{"formula": "Sc2AsTe", "sg": "P63/mmc", "case": "spin-orbit: if heavy", "xc": "Ziman's formula (on r²SCAN's electron-phonon coupling, with PBEsol's spin-orbit correction)", "r2SCAN phonon-limited temperature coefficient of resistivity α at 300 K with any correction for spin-orbit coupling [% per K]": 0.375}